orthorhombic GaRu<sub>4</sub>Hf<sub>3</sub> (space group Pmmm) by r2SCAN => L* 74, CIELAB a* 1, color parameter b* -1, chroma C* 1